DFT results

With rVV10+SOC, we obtain for CuAl (space group Pmmm) (fixed PtAl cell) (remark: doubtful) a mean Fermi velocity of 8.980 10⁵ m/s.

With optB88-vdW, we obtain for ScNb₂Zn (space group P4/mmm) (remark: doubtful) a mean Fermi velocity of 2.568 10⁵ m/s.

With GGA-PBEsol, we obtain for MoAl₂Cu (space group P4/mmm) (remark: doubtful) a mean Fermi velocity of 5.337 10⁵ m/s.

Calculations on BaLa (space group P6̄m2) with HSE (remark: doubtful) yield a mean Fermi velocity of 2.319 10⁵ m/s.

Calculations on Ba₂SrNa (space group F4̄3m) with rev-vdW-DF2 (remark: doubtful) yield a mean Fermi velocity of 2.459 10⁵ m/s.

With HSE, we obtain for Mg₂ZnIn (space group Cmmm) (fixed Mg₂AuIn cell) (remark: doubtful) a mean Fermi velocity of 11.70 10⁵ m/s.

With GGA-PBEsol, we obtain for LaYAl₂ (space group P4/mmm) (remark: doubtful) a mean Fermi velocity of 4.301 10⁵ m/s.

Calculations on AgIn₂Sb (space group Cm) with DFT-LDA (remark: doubtful) yield a mean Fermi velocity of 8.056 10⁵ m/s.

Calculations on MgScSn₂ (space group P4/mmm) with HSE (remark: doubtful) yield a mean Fermi velocity of 6.625 10⁵ m/s.

Calculations on HfPdGa (space group P6̄m2) with WC (remark: doubtful) yield a mean Fermi velocity of 4.492 10⁵ m/s.

With GGA-PBEsol, we obtain for CaLa₂Ru (space group P4/mmm) (remark: doubtful) a mean Fermi velocity of 2.378 10⁵ m/s.

With r²SCAN, we obtain for Si₂Al (space group P4/mmm) (fixed Ga₂Al cell) (remark: doubtful) a mean Fermi velocity of 11.29 10⁵ m/s.

With HSE12, we obtain for W2CuAl (space group Pmmm) (remark: doubtful) a mean Fermi velocity of 5.937 10⁵ m/s.

Calculations on AgAl (space group Cmcm) with r²SCAN (remark: doubtful) yield a mean Fermi velocity of 11.20 10⁵ m/s.

Calculations on L10 VPt with DFT-LDA yield a mean Fermi velocity of 4.686 10⁵ m/s and an energy relative to the Pmma structure of -2.74 meV/atom.

Calculations on CdCuZn₂ (space group P4/mmm) (fixed AgCuZn₂ cell) with r²SCAN (remark: doubtful) yield a mean Fermi velocity of 14.93 10⁵ m/s.

With MS-PBEl, we obtain for Hf2RuRh (space group Fm-3m) (remark: doubtful) a mean Fermi velocity of 4.225 10⁵ m/s.

With r²SCAN, we obtain for In (space group R3̄m) (remark: doubtful) a mean Fermi velocity of 11.74 10⁵ m/s.

Calculations on AgAuIn₂ (space group Amm2) (fixed AgZnIn₂ cell) with r2SCAN+SOC (remark: doubtful) yield a mean Fermi velocity of 11.58 10⁵ m/s.

With GGA-PBEsol, we obtain for Mn₂AlGe (space group I4mm) (uniaxially strained by +2% along [110], zero transverse strain) a mean Fermi velocity of 1.952 10⁵ m/s, an energy relative to the unstrained cell of 4.759 meV/atom and a uniaxial stress, positive in tension of 5.690 GPa.

With r²SCAN, we obtain for Ca3Zn (space group Pm-3m) (on the lattice of Ca3Mg) (remark: doubtful) a mean Fermi velocity of 3.576 10⁵ m/s.

Calculations on VAg (space group P4/nmm) with GGA-PBEsol (remark: doubtful) yield a mean Fermi velocity of 3.336 10⁵ m/s.

Calculations on SrMg2La (space group P4/mmm) with BLYP (remark: doubtful) yield a mean Fermi velocity of 2.869 10⁵ m/s.

With GGA-PBEsol, we obtain for VRh₂Pd (space group P4/mmm) a mean Fermi velocity of 2.954 10⁵ m/s, a shear modulus (Hill average) of 138.7 GPa, a Young's modulus (Hill average) of 354.3 GPa, an elastic constant C11 of 399.8 GPa, an elastic constant C12 of 191.5 GPa and an elastic constant C13 of 200.2 GPa.

Calculations on Sn₂CuIn (space group P4/mmm) with WC (remark: doubtful) yield a mean Fermi velocity of 10.56 10⁵ m/s.

With vdW-DF3-opt1, we obtain for Zr₂RuZn (space group P4/mmm) (remark: doubtful) a mean Fermi velocity of 3.367 10⁵ m/s.

Calculations on CeAu2Al (space group Fm-3m) with r²SCAN (remark: doubtful) yield a mean Fermi velocity of 4.005 10⁵ m/s.

With HISS, we obtain for MgWPt₂ (space group P4/mmm) (remark: doubtful) a mean Fermi velocity of 6.773 10⁵ m/s.

Calculations on SrLa (space group P4/nmm) (fixed CaLa cell) with mBEEF (remark: doubtful) yield a mean Fermi velocity of 1.936 10⁵ m/s.

With GGA-PBEsol, we obtain for MgScGe2 (space group P4/mmm) (remark: doubtful) a mean Fermi velocity of 6.688 10⁵ m/s.

With DFT-LDA, we obtain for PdNi₂Sn (space group P4/mmm) a mean Fermi velocity of 1.765 10⁵ m/s.

Calculations on La₂YCd (space group P4/mmm) with DFT-LDA yield a mean Fermi velocity of 2.617 10⁵ m/s.